Computed values

Formula & System & Functional & Remark & Gibbs energy change under standard-state conditions at 25 °C [kJ/mol] \\
\hline
aqueous conversion of [Zr(C4H3O6)(OH)(H2O)3] (pentagonal bipyramidal, singlet, ligand bound by 1 alcohol O and 2 carboxyl O, protonated at alcohol O) to [Zr(C4H4O6)(OH)2(H2O)] (octahedral, singlet, ligand bound by 1 alcohol OH and 2 carboxyl O, protonated at alcohol O and coordinated alcohol O) & balanced by liquid water; ligand, in any protonation state: L-tartrate & ωB97M-V/SMD//B3LYP-D4 with no outer waters & not checked against measurements & 6.7 \\